compound  symmetry  theory  remark  m_h* (harmonic average over directions) [m_0]
BaCaTi2O6  Fm-3m  rSCAN  doubtful  1.181